{"formula": "Hf2VN3", "sg": "#11", "xc": "HSE06", "calculated band gap [eV]": 0.00}
{"formula": "BaW6O18", "sg": "#183", "case": "+3% (0001) biaxial strain", "xc": "PBEsol", "density of states within about 0.4 eV of the Fermi level [states/eV per atom]": 0.181, "mean in-plane stress, positive in tension [GPa]": 12.27}
{"formula": "Cd2SeTe", "sg": "P3m1", "xc": "PET-OMAD-S (machine-learned potential)", "lowest optical phonon at the zone centre (negative if imaginary) [cm⁻¹]": 29.13}
{"formula": "SnSi7", "sg": "#215", "xc": "LDA", "volume [Å³/atom]": 21.2}
{"formula": "Pt3NiAl4", "sg": "R3", "case": "+1% biaxial strain in the (0001) plane", "xc": "r2SCAN", "volume [Å³/atom]": 14.1}
{"formula": "NiInSn", "sg": "P3m1", "xc": "WC", "density of states within about 0.2 eV of the Fermi level [states/eV per atom]": 0.437, "mean Fermi velocity [10⁵ m/s]": 7.049}
{"formula": "Ti5NbN6", "sg": "#164", "case": "+2.25% axial strain along [1-100] at fixed cross-section", "xc": "rev-vdW-DF2", "density of states within about 0.4 eV of the Fermi level [states/eV per atom]": 0.457}
{"formula": "A-type Lu2O3", "sg": "#164", "case": "-0.75% (0001) biaxial strain", "xc": "PBEsol", "energy relative to the unstrained cell [meV/atom]": 1.505, "mean in-plane stress, positive in tension [GPa]": -2.349}
{"formula": "Pb2ZrHfO6", "sg": "#123", "case": "with the lattice vectors of Pb2ZrTiO6", "xc": "PBE", "elastic constant C33 [GPa]": 394.0, "elastic constant C44 [GPa]": 72.00, "Poisson's ratio (Hill average)": 0.305, "longitudinal speed of sound in a polycrystal [km/s]": 6.006, "transverse speed of sound in a polycrystal [km/s]": 3.181, "elastic Debye temperature [K]": 443.9}
{"formula": "Mg2SSe", "sg": "#156", "xc": "PBE", "calculated band gap [eV]": 2.89}
{"formula": "Pb4Se3Te", "sg": "#44", "xc": "PBE", "remark": "doubtful: it includes the strain energy of another functional's geometry", "formation energy [eV/atom]": -0.41}
{"formula": "Cd2Zn3S3Se2", "sg": "#160", "case": "-0.8% (0001) biaxial strain", "xc": "LDA", "lattice constant a [Å]": 3.918, "lattice constant c [Å]": 49.12, "density [g/cm³]": 5.149, "mean distance to the nearest neighbour [Å]": 2.391, "shortest distance from Zn to its first shell of neighbours [Å]": 2.281, "longest distance from Zn to its first shell of neighbours [Å]": 2.415}
{"formula": "SnSiC2", "sg": "#115", "xc": "PBEsol", "lattice constant a [Å]": 3.304, "lattice constant c [Å]": 4.719, "density [g/cm³]": 5.504, "mean distance to the nearest neighbour [Å]": 1.982}
{"formula": "Sn3Ge4Si5", "sg": "#156", "xc": "PET-OMAD-S (machine-learned potential)", "shear modulus (Hill average) [GPa]": 31.64, "Young's modulus (Hill average) [GPa]": 81.38, "elastic constant C11 [GPa]": 108.0, "elastic constant C12 [GPa]": 43.54, "elastic constant C13 [GPa]": 33.98, "elastic constant C33 [GPa]": 132.0}
{"formula": "NbWAl6", "sg": "#123", "xc": "PET-MAD-S 1.6 (machine-learned potential)", "shear modulus (Hill average) [GPa]": 87.38, "Young's modulus (Hill average) [GPa]": 215.7, "elastic constant C11 [GPa]": 216.4, "elastic constant C12 [GPa]": 139.9, "elastic constant C13 [GPa]": 49.96, "elastic constant C33 [GPa]": 303.2}
{"formula": "CaPbV2O6", "sg": "#38", "xc": "r2SCAN", "calculated gap between filled and empty bands at the mesh's k-points, which can be wider than the band gap (0 if under 0.1 eV) [eV]": 0.92}
{"formula": "wurtzite AlP", "sg": "P63mc", "case": "-2.4% biaxial strain in the (11-20) plane", "xc": "WC", "calculated smallest direct gap [eV]": 2.089, "experimental value": "unstrained AlP (F-43m): smallest direct gap 3.62 eV"}
{"formula": "Pd3Ag3Sn2", "sg": "#25", "case": "under biaxial strain of -2.4% in the (100) plane, other dimensions fixed", "xc": "LDA", "density of states within about 0.2 eV of the Fermi level [states/eV per atom]": 0.394}
{"formula": "Mn2NBr", "sg": "#166", "xc": "r2SCAN", "remark": "not the ground state", "density of states within about 0.2 eV of the Fermi level [states/eV per atom]": 0.266, "mean Fermi velocity [10⁵ m/s]": 2.373, "spin polarisation near the Fermi level [%]": -16.20, "largest spin moment on one atom [μB]": 4.161}
{"formula": "Sn3Si5C4Ge4", "sg": "#156", "xc": "PET-OMAD-S (machine-learned potential)", "volume [Å³/atom]": 17.4}
{"formula": "CoAuNi2Ge4", "sg": "#6", "xc": "r2SCAN", "density of states within about 0.2 eV of the Fermi level [states/eV per atom]": 0.312}
{"formula": "TaZr3C2Ge2", "sg": "#35", "xc": "PBEsol", "calculated band gap [eV]": 0.00}
{"formula": "Si", "sg": "#12", "xc": "GW (G₀W₀@PBE)", "calculated smallest direct gap [eV]": 1.042, "experimental value": "Si (Fd-3m): smallest direct gap 3.4 eV (300 K)"}
{"formula": "RbAlPBr", "sg": "Cc", "case": "+1.5% biaxial strain in the (100) plane", "xc": "HSE06", "calculated band gap [eV]": 2.85}